Simulation summary

Nb on Hf's site near the interface of monoclinic HfO2(001) on amorphous SiO2, 1.0 Å into the monoclinic HfO2 from interface 2, at a site bonded to 7 O by HSE (remark: one site in one model; this method missed its lab check) => A_iso(93Nb) of the atom with the highest spin population, q = 0 -361.1 MHz